Computed values

When Zn on Si's site next to interstitial Cu in diamond cubic Si (Fd-3m) (net spin 1 μB at charge 0 and 0 μB at charge -1) is calculated with HISS + one-dimensional multiphonon theory with HSE06 coupling (remark: from an extrapolated curve; other routes probably dominate; such values missed their lab check badly, and real capture can be far faster), the direct multiphonon capture cross-section at 300 K (hole capture at charge -1) is 5.3e-17 cm².
We ran HSE06 + one-dimensional multiphonon theory on vanadium (V, which isn't a vacancy) on Ga's site in beta-Ga2O3 (C2/m) (on the Ga site with 4 O neighbours at a mean 1.84 Å, net spin 0 μB at charge +2 and 1 μB at charge +1, in a metastable form at charge +1) (remark: the host also self-traps holes; the repulsion is overstated; such values missed their lab check badly, and real capture can be far faster) and found that its direct multiphonon capture cross-section at 300 K (hole capture at charge +1) is 9.8e-22 cm², its direct multiphonon capture cross-section at 150 K (hole capture at charge +1) is 2.3e-23 cm², its direct multiphonon capture cross-section at 450 K (hole capture at charge +1) is 7e-21 cm², its direct multiphonon capture coefficient at 300 K (hole capture at charge +1) is 5.9e-15 cm³/s and its activation energy of the capture cross-section near 300 K (hole capture at charge +1) is 0.13 eV.
We ran HSE06 + one-dimensional multiphonon theory on Ni on La's site in hexagonal La2O3 (P-3m1) (net spin 4 μB at charge +1 and 3 μB at charge 0) (remark: the same atoms are lower as another defect; the host also self-traps holes; from an extrapolated curve; such values missed their lab check badly, and real capture can be far faster) and found that its direct multiphonon capture cross-section at 300 K (hole capture at charge 0) is 4.7e-15 cm², its direct multiphonon capture cross-section at 150 K (hole capture at charge 0) is 6.2e-15 cm², its direct multiphonon capture cross-section at 450 K (hole capture at charge 0) is 3.9e-15 cm², its direct multiphonon capture coefficient at 300 K (hole capture at charge 0) is 3.7e-08 cm³/s and its activation energy of the capture cross-section near 300 K (hole capture at charge 0) is -0.01 eV.
We ran DD-r2SCAN + one-dimensional multiphonon theory with HSE06 coupling on a substitutional C impurity at the O site (CO) in HfZrO4 (Pc, no. 7) (2Hf+2Zr-coordinated O site (mean 2.19 Å), net spin polarization 0 μB in the +4 charge state and 1 μB in the +3 charge state, +4 state taken in its metastable configuration) (remark: it has rearranged away from the named sites; from an extrapolated curve; other routes probably dominate; such values missed their lab check badly, and real capture can be far faster) and found that its direct multiphonon capture cross-section at 300 K (electron capture at charge +4) is 5.8e-22 cm².
We ran HSE06 + one-dimensional multiphonon theory on the H–S complex (H(i)–S(O)) in monoclinic HfO2 (O site, CN = 3 (Hf), d_avg = 2.08 Å, M = 1 μB (q = +2), 0 μB (q = +1)) (remark: it has rearranged away from the named sites; one charge is never the lowest (negative U); the host also self-traps holes; such values missed their lab check badly, and real capture can be far faster) and found that its direct multiphonon capture cross-section at 300 K (hole capture at charge +1) is 6.3e-18 cm², its direct multiphonon capture cross-section at 150 K (hole capture at charge +1) is 7.9e-19 cm², its direct multiphonon capture cross-section at 450 K (hole capture at charge +1) is 1.6e-17 cm², its direct multiphonon capture coefficient at 300 K (hole capture at charge +1) is 4.2e-11 cm³/s and its activation energy of the capture cross-section near 300 K (hole capture at charge +1) is 0.07 eV.
When a substitutional P impurity at the O site (PO) in ZnO (spin magnetic moments of 1 and 0 μB in charge states +2 and +1, respectively) is calculated with r2SCAN + one-dimensional multiphonon theory with HSE06 coupling (remark: one charge is never the lowest (negative U); the spin is unsure; depends on where the coupling is taken; such values missed their lab check badly, and real capture can be far faster), the direct multiphonon capture cross-section at 300 K (hole capture at charge +1) is 1.5e-19 cm².
When the vacancy–Mg complex (VAl–MgAl) in AlN (total magnetization (μB): 2 for q = +2, 1 for q = +1, metastable minimum for q = +1) is calculated with HISS + one-dimensional multiphonon theory with HSE06 coupling (remark: the same atoms are lower as another defect; one charge is never the lowest (negative U); from an extrapolated curve; such values missed their lab check badly, and real capture can be far faster), the direct multiphonon capture cross-section at 300 K (hole capture at charge +1) is 2.3e-18 cm².
When a substitutional Cd impurity at the In site (CdIn) in cubic In2O3 (In site, CN = 6 (O), d_avg = 2.19 Å, M = 1 μB (q = 0), 0 μB (q = -1)) is calculated with DD-r2SCAN + one-dimensional multiphonon theory with HSE06 coupling (remark: the host also self-traps holes; from an extrapolated curve; such values missed their lab check badly, and real capture can be far faster), the direct multiphonon capture cross-section at 300 K (hole capture at charge -1) is 1.4e-15 cm².
We ran HSE06 + one-dimensional multiphonon theory on a substitutional Pd impurity at the Ti site (PdTi) in rutile TiO2 (P42/mnm, no. 136) (spin magnetic moments of 0 and 1 μB in charge states 0 and -1, respectively) (remark: depends on the cell's size; the host also self-traps holes; other routes probably dominate; such values missed their lab check badly, and real capture can be far faster) and found that its direct multiphonon capture cross-section at 300 K (hole capture at charge -1) is 1.2e-20 cm², its direct multiphonon capture cross-section at 150 K (hole capture at charge -1) is 9.9e-21 cm², its direct multiphonon capture cross-section at 450 K (hole capture at charge -1) is 1.9e-20 cm², its direct multiphonon capture coefficient at 300 K (hole capture at charge -1) is 8.9e-14 cm³/s and its activation energy of the capture cross-section near 300 K (hole capture at charge -1) is 0.02 eV.
We ran HISS + one-dimensional multiphonon theory with HSE06 coupling on C on Si's site next to a vacancy of Si in 4H-SiC (P63mc) (on the hexagonal site of Si and the quasi-cubic site of Si, net spin 3 μB at charge -1 and 2 μB at charge -2) (remark: the spin is unsure; from an extrapolated curve; such values missed their lab check badly, and real capture can be far faster) and found that its direct multiphonon capture cross-section at 300 K (electron capture at charge -1) is 3.4e-19 cm².
We ran r2SCAN + one-dimensional multiphonon theory with HSE06 coupling on the vacancy–Ga complex (VO–GaAl) in sapphire (Al2O3) (spin magnetic moments of 0 and 1 μB in charge states 0 and -1, respectively) (remark: the carrier changes its orbital on the way; from an extrapolated curve; such values missed their lab check badly, and real capture can be far faster) and found that its direct multiphonon capture cross-section at 300 K (electron capture at charge 0) is 6.3e-17 cm².
When Sb on In's site in zinc-blende InP (F-43m) (net spin 1 μB at charge +1 and 0 μB at charge 0) is calculated with DD-r2SCAN + one-dimensional multiphonon theory with HSE06 coupling (remark: such values missed their lab check badly, and real capture can be far faster), the direct multiphonon capture cross-section at 300 K (electron capture at charge +1) is 2.8e-13 cm².
We ran HISS + one-dimensional multiphonon theory with HSE06 coupling on the vacancy–W complex (VGa–WIn) in InGaZnO4 (P2/m, no. 10) (ordered-cation cell, In site, coordination number 6 (O), d_avg = 2.19 Å, M = 2 μB (q = +2), M = 1 μB (q = +1)) (remark: from an extrapolated curve; other routes probably dominate; such values missed their lab check badly, and real capture can be far faster) and found that its direct multiphonon capture cross-section at 300 K (electron capture at charge +2) is 5.1e-19 cm².
When a substitutional Ni impurity at the Si site (NiSi) in Si2N2O (Cmc21, no. 36) (spin magnetic moments of 4 and 3 μB in charge states 0 and -1, respectively) is calculated with r2SCAN + one-dimensional multiphonon theory with HSE06 coupling (remark: the spin is unsure; from an extrapolated curve; near or past the s-wave limit, so it only shows fast capture; such values missed their lab check badly, and real capture can be far faster), the direct multiphonon capture cross-section at 300 K (hole capture at charge -1) is 4e-14 cm².
When the vacancy–Zn complex (VAs–ZnGa) in GaAs (spin magnetic moments of 1 and 0 μB in charge states -1 and -2, respectively) is calculated with HISS + one-dimensional multiphonon theory with HSE06 coupling (remark: one charge is never the lowest (negative U); one vibration describes it poorly; such values missed their lab check badly, and real capture can be far faster), the direct multiphonon capture cross-section at 300 K (electron capture at charge -1) is 2.9e-16 cm².
We ran HSE06 + one-dimensional multiphonon theory on a substitutional Li impurity at the Be site (LiBe) in bromellite (BeO) (spin magnetic moments of 2 and 1 μB in charge states +1 and 0, respectively) (remark: from an extrapolated curve; such values missed their lab check badly, and real capture can be far faster) and found that its direct multiphonon capture cross-section at 300 K (hole capture at charge 0) is 4.4e-18 cm², its direct multiphonon capture cross-section at 150 K (hole capture at charge 0) is 3.7e-18 cm², its direct multiphonon capture cross-section at 450 K (hole capture at charge 0) is 8.3e-18 cm², its direct multiphonon capture coefficient at 300 K (hole capture at charge 0) is 4.1e-11 cm³/s and its activation energy of the capture cross-section near 300 K (hole capture at charge 0) is 0.03 eV.
We ran r2SCAN + one-dimensional multiphonon theory with HSE06 coupling on a native O interstitial (O(i)) in baddeleyite (ZrO2) (spin magnetic moments of 0 and 1 μB in charge states +2 and +1, respectively) (remark: one charge is never the lowest (negative U); the host also self-traps holes; such values missed their lab check badly, and real capture can be far faster) and found that its direct multiphonon capture cross-section at 300 K (hole capture at charge +1) is 1.9e-21 cm².
When Sn on Ga's site next to interstitial H in wurtzite GaN (P63mc) (net spin 1 μB at charge +1 and 0 μB at charge 0, in a metastable form at charge 0) is calculated with HSE06 + one-dimensional multiphonon theory (remark: one charge is never the lowest (negative U); such values missed their lab check badly, and real capture can be far faster), the direct multiphonon capture cross-section at 300 K (hole capture at charge 0) is 7.7e-21 cm², the direct multiphonon capture cross-section at 150 K (hole capture at charge 0) is 1.7e-21 cm², the direct multiphonon capture cross-section at 450 K (hole capture at charge 0) is 4.4e-20 cm², the direct multiphonon capture coefficient at 300 K (hole capture at charge 0) is 7.7e-14 cm³/s and the activation energy of the capture cross-section near 300 K (hole capture at charge 0) is 0.09 eV.
We ran DD-r2SCAN + one-dimensional multiphonon theory with HSE06 coupling on a substitutional As impurity at the Se site (AsSe) in ZnSe (spin magnetic moments of 0 and 1 μB in charge states +1 and 0, respectively) (remark: one vibration describes it poorly; from an extrapolated curve; such values missed their lab check badly, and real capture can be far faster) and found that its direct multiphonon capture cross-section at 300 K (hole capture at charge 0) is 1.6e-14 cm².
When C on N's site next to a vacancy of N in β-Si3N4 (P63/m) (on the N site with 3 Si neighbours at a mean 1.74 Å and the N site with 3 Si neighbours at a mean 1.74 Å, net spin 0 μB at charge -2 and 1 μB at charge -3) is calculated with HISS + one-dimensional multiphonon theory with HSE06 coupling (remark: the pair isn't bound at some charges; the repulsion is overstated; depends on where the coupling is taken; such values missed their lab check badly, and real capture can be far faster), the direct multiphonon capture cross-section at 300 K (electron capture at charge -2) is 2.1e-23 cm².
We ran r2SCAN + one-dimensional multiphonon theory with HSE06 coupling on a substitutional Ni impurity at the Ti site (NiTi) in antiferrodistortive SrTiO3 (spin magnetic moments of 0 and 1 μB in charge states 0 and -1, respectively) (remark: one charge is never the lowest (negative U); depends on the cell's size; may include a distortion of the host itself; from an extrapolated curve; other routes probably dominate; such values missed their lab check badly, and real capture can be far faster) and found that its direct multiphonon capture cross-section at 300 K (electron capture at charge 0) is 8.7e-19 cm².
We ran r2SCAN + one-dimensional multiphonon theory with HSE06 coupling on the P–Bi complex (PGe–BiGe) in Ge (spin magnetic moments of 0 and 1 μB in charge states +2 and +1, respectively) (remark: one charge is never the lowest (negative U); the pair isn't bound at some charges; from an extrapolated curve; other routes probably dominate; such values missed their lab check badly, and real capture can be far faster) and found that its direct multiphonon capture cross-section at 300 K (electron capture at charge +2) is 2.3e-15 cm².
We ran HSE06 + one-dimensional multiphonon theory on a substitutional Pb impurity at the Cd site (PbCd) in CdTe (spin magnetic moments of 0 and 1 μB in charge states +2 and +1, respectively) (remark: other routes probably dominate; such values missed their lab check badly, and real capture can be far faster) and found that its direct multiphonon capture cross-section at 300 K (hole capture at charge +1) is 6.5e-21 cm², its direct multiphonon capture cross-section at 150 K (hole capture at charge +1) is 1e-21 cm², its direct multiphonon capture cross-section at 450 K (hole capture at charge +1) is 1.2e-20 cm², its direct multiphonon capture coefficient at 300 K (hole capture at charge +1) is 8.5e-14 cm³/s and its activation energy of the capture cross-section near 300 K (hole capture at charge +1) is 0.05 eV.
We ran HISS + one-dimensional multiphonon theory with HSE06 coupling on a substitutional Sb impurity at the Ga site (SbGa) in GaP (spin magnetic moments of 0 and 1 μB in charge states +2 and +1, respectively) (remark: from an extrapolated curve; other routes probably dominate; such values missed their lab check badly, and real capture can be far faster) and found that its direct multiphonon capture cross-section at 300 K (electron capture at charge +2) is 2.7e-23 cm².
When Ti on Y's site in cubic Y2O3 (Ia-3) (on the Y site with 6 O neighbours at a mean 2.28 Å, net spin 1 μB at charge +2 and 0 μB at charge +1, in a metastable form at charge +1) is calculated with DD-r2SCAN + one-dimensional multiphonon theory with HSE06 coupling (remark: the host also self-traps holes; from an extrapolated curve; such values missed their lab check badly, and real capture can be far faster), the direct multiphonon capture cross-section at 300 K (hole capture at charge +1) is 3.7e-19 cm².